[DFT-PBEsol] ordered YP0.2As0.8 [Immm]: cell volume per atom = 23.4 Å³ per atom
[DFT-HSE06] Ni2AgSn intermetallic [Ama2], at 2 GPa: cell volume per atom = 14.4 Å³ per atom
[PET-OMAD-S (machine-learned potential)] Ti2BiSb3 [Fmm2], +0.5% biaxial strain in the (001) plane: cell volume per atom = 21.8 Å³ per atom
[optB88-vdW] NbIr3Ga2 intermetallic [P4/mmm], at 5 GPa: cell volume per atom = 14.6 Å³ per atom